1. W3NbSe5Te3 (P3m1, no. 156), Br_Se defect (site 3 of 5), 1/15 substitution: HSE12s N(E) within ~0.4 eV of EF 0.346 states/eV per atom
2. Rh3Cr (P-6m2, no. 187), Cu_Rh defect (next to 3 Cr and 9 Rh), 1/27 substitution: HISS (remark: doubtful: the cell isn't fully relaxed) N(E) within ~0.4 eV of EF 0.640 states/eV per atom
3. Ga7ZnCa2 (P-4m2, no. 115), neutral C_i defect, periodic cell with 30 atoms: DFT-LDA N(E) within ~0.4 eV of EF 0.266 states/eV per atom
4. HgLiRbF6 (P312, no. 149), neutral F_i defect, periodic cell with 27 atoms: GGA-PBEsol N(E) within ~0.4 eV of EF 0.447 states/eV per atom
5. ZnCuLa4 (P4/mmm, no. 123): r2SCAN-L N(E) within ~0.4 eV of EF 1.300 states/eV per atom
6. V3TiC2Ge2 (P3m1, no. 156): DFT-LDA N(E) within ~0.4 eV of EF 0.615 states/eV per atom
7. Ga3Co4Cr (P4/mmm, no. 123), Sn_Ga defect (14-fold site), 16.7% Sn-doped: r²SCAN (remark: doubtful: the cells may be in different spin or electronic states, so their differences needn't come from the stated change) N(E) within ~0.4 eV of EF 0.525 states/eV per atom, DOS spin polarization near EF 35.83 %, net spin magnetic moment per cell 9.526 Bohr magnetons, largest atomic spin magnetic moment 1.873 Bohr magnetons
8. AlInAsSb (Pmmn, no. 59): DFT-LDA N(E) within ~0.4 eV of EF 0.394 states/eV per atom
9. SnGe5 (Pmm2, no. 25), Sb_Ge defect (site 4 of 7), 1/20 substitution: DFT-LDA N(E) within ~0.4 eV of EF 0.196 states/eV per atom
10. Zr7In (Fm-3m), neutral In vacancy, 32-atom cell: HSE N(E) within ~0.4 eV of EF 1.150 states/eV per atom
11. GaNb5Sb2 (C2/c, no. 15), Cd_Ga defect, 1/4 substitution: DFT-LDA N(E) within ~0.4 eV of EF 0.596 states/eV per atom
12. Cu3Pt (Pm-3m, no. 221), Si_Pt defect, 1/8 substitution: r²SCAN N(E) within ~0.4 eV of EF 0.306 states/eV per atom
13. LaIr2Zn2B (#123), neutral zinc-on-boron antisite defect, 24-atom cell: r2SCAN+D3(BJ)-ATM N(E) within ~0.4 eV of EF 0.309 states/eV per atom
14. Mg2Ca6N (Fm-3m, no. 225), neutral Ca_i defect, periodic cell with 36 atoms: rMS-RPBEl N(E) within ~0.4 eV of EF 0.730 states/eV per atom
15. Zr3C2Si (P63/mmc): HSE N(E) within ~0.4 eV of EF 0.243 states/eV per atom
16. Au5La (P6/mmm, no. 191), Sc_La defect, 1/6 substitution: r2SCAN+SOC N(E) within ~0.4 eV of EF 0.489 states/eV per atom
17. Al12Ga3Zn (P4/mmm, no. 123), neutral V_Al defect (site 1 of 5), periodic cell with 32 atoms: r²SCAN N(E) within ~0.4 eV of EF 0.369 states/eV per atom
18. super-Cmcm InSb, S_Sb defect (6-fold site), 1/12 substitution: HSE N(E) within ~0.4 eV of EF 0.301 states/eV per atom
19. RuV7 (Im-3m, no. 229): GGA-PBEsol N(E) within ~0.4 eV of EF 1.297 states/eV per atom
20. AlCa2O4 (I4/mmm, no. 139): mBEEF N(E) within ~0.4 eV of EF 0.743 states/eV per atom
21. GaMg2 (P31m, no. 157): GGA-PBEsol N(E) within ~0.4 eV of EF 0.340 states/eV per atom
22. Ta5BGe3 (P63/mcm): r2SCAN+rVV10+SOC N(E) within ~0.4 eV of EF 0.402 states/eV per atom
23. Ca4GaP (P4/mmm): r²SCAN N(E) within ~0.4 eV of EF 0.406 states/eV per atom
24. YCu3Ga2 (P63/mmc): r2SCAN+D3(BJ)-ATM N(E) within ~0.4 eV of EF 0.401 states/eV per atom
25. ZnHf5Sb3 (P63/mcm, no. 193), neutral V_Zn defect, periodic cell with 36 atoms: GGA-PBEsol N(E) within ~0.4 eV of EF 0.550 states/eV per atom
26. Sc2Rh5ZnB2 (P4/mbm), Se substituting for B, 1 in 8: GGA-PBEsol N(E) within ~0.4 eV of EF 0.351 states/eV per atom
27. Mn2Rh3Sb (P-3m1), V substituting for Mn, 1 in 12: GGA-PBEsol N(E) within ~0.4 eV of EF 0.702 states/eV per atom, DOS spin polarization near EF 1.68 %, net spin magnetic moment per cell 53.09 Bohr magnetons, largest atomic spin magnetic moment 3.829 Bohr magnetons
28. ZrSi (C2/c, no. 15): r²SCAN N(E) within ~0.4 eV of EF 0.329 states/eV per atom
29. Y4GeSnSe2 (I-4m2, no. 119): mBEEF N(E) within ~0.4 eV of EF 0.175 states/eV per atom
30. IrCa6Sr2 (Fm-3m, no. 225), Zr_Ca defect, 1/24 substitution: r²SCAN N(E) within ~0.4 eV of EF 0.902 states/eV per atom
31. NiCo2Fe5 (Pm, no. 6): r2SCAN+rVV10 N(E) within ~0.4 eV of EF 0.600 states/eV per atom, DOS spin polarization near EF -55.67 %, largest atomic spin magnetic moment 2.907 Bohr magnetons
32. MoWC2 (Imm2, no. 44): GGA-PBEsol N(E) within ~0.4 eV of EF 0.198 states/eV per atom